When 2H-SiC (space group P6_3mc) (biaxial ε_∥ = +2%, (0001) plane) is calculated with DFT (PBE), the lowest ω_opt(Γ) (< 0 if imaginary) is 257.4 1/cm and the average ε_∞ is 7.149. When unstrained SiC (2H, P63mc) is measured, the electronic permittivity is 6.51 (in the basal plane).

We ran DFT (PBEsol) on BaTiO2S (space group Pmm2) (biaxial ε_∥ = -0.8%, (010) plane) and found that its lowest ω_opt(Γ) (< 0 if imaginary) is -68.13 1/cm.

When LuScAl2O6 (space group P4/mmm) is calculated with MACE-MPA-0 (machine-learned potential), the lowest ω_opt(Γ) (< 0 if imaginary) is -239.4 1/cm.

We ran MACE-MPA-0 (machine-learned potential) on InGaAlN3 (space group P3m1) and found that its lowest ω_opt(Γ) (< 0 if imaginary) is 90.72 1/cm.

We ran MACE-MPA-0 (machine-learned potential) on Co3Ni4Sn4 (space group P3m1) and found that its lowest ω_opt(Γ) (< 0 if imaginary) is 43.02 1/cm.

We ran PBE+D3(BJ) on Ti2N2ClBr (space group Pmm2) (-0.75% biaxial strain in the (001) plane) and found that its lowest ω_opt(Γ) (< 0 if imaginary) is 78.19 1/cm.

When a sheet of Cu2WS4 (+2% biaxial strain in its plane) is calculated with DFT (PBEsol), the lowest ω_opt(Γ) (< 0 if imaginary) is 91.43 1/cm.

We ran DFT (PBEsol) on SrPbSe2 (space group R-3m) and found that its lowest ω_opt(Γ) (< 0 if imaginary) is 56.11 1/cm.

When cubic perovskite CsCdF3 (space group Pm-3m) is calculated with DFT (PBE), the lowest ω_opt(Γ) (< 0 if imaginary) is 75.05 1/cm.

We ran PET-OMAD-S (machine-learned potential) on TaVN2 (space group Pmm2) (-3% uniaxial strain parallel to [100]) and found that its lowest ω_opt(Γ) (< 0 if imaginary) is 244.7 1/cm.

When Ru2NbCN2 (space group Pm) is calculated with MACE-MPA-0 (machine-learned potential), the lowest ω_opt(Γ) (< 0 if imaginary) is 39.60 1/cm.

When Cu4AlVO6 (space group F222) is calculated with SevenNet-l3i5 (machine-learned potential), the lowest ω_opt(Γ) (< 0 if imaginary) is -94.09 1/cm.

We ran DFT (PBE) on a two-dimensional structure of SnBiSbTe4 and found that its lowest ω_opt(Γ) (< 0 if imaginary) is 27.26 1/cm.

When ordered Hf0.5Zr0.5S2 (space group P-3m1) (biaxial ε_∥ = +1.5%, (0001) plane) is calculated with PBE+D3(BJ), the lowest ω_opt(Γ) (< 0 if imaginary) is 28.72 1/cm, the average ε_∞ is 9.146 and the polarization-averaged long-wavelength refractive index is 3.024.

When Ta3VS10 (space group Amm2) is calculated with PET-MAD-S 1.6 (machine-learned potential), the lowest ω_opt(Γ) (< 0 if imaginary) is -62.40 1/cm.

We ran DFT (PBE) on Sr2AgInO4 (space group P4/mmm) and found that its lowest ω_opt(Γ) (< 0 if imaginary) is -85.66 1/cm, its average ε_∞ is 4.505 and its polarization-averaged long-wavelength refractive index is 2.122.